Calculated properties

We ran r²SCAN+SOC on SnCd6SiNF (No. 216) and found that its cell volume per atom is 20.1 Å3/atom.
When PtHfGe (No. 189) is calculated with PET-MAD-S 1.6 (machine-learned potential) (remark: doubtful: the cell is unstable against strain in DFT), the bulk modulus is 164 GPa.
We ran r²SCAN+rVV10 on H4NiO2F2 (No. 12) and found that its cell length a is 6.174 Å, its lattice parameter b is 7.543 Å, its cell length c is 3.036 Å, its mass per unit volume is 3.167 g/cm^3, its mean NN distance is 1.249 Å and its interaxial angle β in the conventional cell is 100.1 degrees.
We ran AM05+U on SnNiCu2O4 (No. 10) (moments alternating up-down-up-down) and found that its net spin moment is 0.00 μ_B/atom.
We ran HSE06 hybrid DFT on GaIn3P2As2 (No. 35) and found that its theoretical minimum direct band gap is 0.997 eV.
When Sn5MgO6 (No. 99) is calculated with MACE-MPA-0+D3(BJ) (machine-learned potential) (remark: without LO-TO splitting), the highest optical phonon frequency at Γ is 621 1/cm.
When AlIn3Sb3P (No. 156) is calculated with PET-OMAD-S (machine-learned potential), the G_Hill is 22.08 GPa, the VRH Young's modulus is 57.35 GPa, the C11 is 76.60 GPa, the C12 is 35.02 GPa, the C13 is 27.44 GPa and the C33 is 94.04 GPa.
We ran PBEsol+DMFT on Ga2Nb2ZrHf (No. 123) and found that its largest paramagnetic-state d-shell local moment at long times is 0.133 Bohr magnetons, its largest instantaneous d-shell magnetic moment is 1.734 Bohr magnetons and its quasiparticle mass enhancement factor m*/m_b is 1.056.
We ran SCAN on WC (tungsten carbide) (No. 129) (remark: doubtful: it includes the strain energy of another functional's geometry) and found that its enthalpy of formation is 0.37 eV/atom. In the lab, WC (simple hexagonal metal sublattice, P-6m2) shows a formation enthalpy of -41 kJ/mol (298 K).
We ran DFT (PBEsol) on CoRuMo2 (No. 123) and found that its bulk modulus is 294 GPa.
We ran r2SCAN meta-GGA on Cu4La4O4SSe3 (No. 99) (uniaxial strain ∥ [110]: +1.6%) and found that its CBM effective mass is 0.55 mₑ.
When Bi5InBa2 (No. 107) (uniaxial strain ∥ [110]: -2.4%) is calculated with DFT (PBEsol), the mean lateral strain ε_lat is 1.042 %.